Calculated properties

- ScHf2Ni2 (P4/mbm): r²SCAN E_form -0.3 eV atom⁻¹